Q: What does DFT-r2SCAN give for CaAgGe (P63/mmc) (remark: doubtful)?
A: The average DOS within approximately ±0.2 eV of the Fermi level is 0.505 states/eV per atom.

Task: estimate the LAK result for Nb2CSb MAX phase (P63/mmc, No. 194).
Answer: average DOS within approximately ±0.2 eV of the Fermi level 0.522 states/eV per atom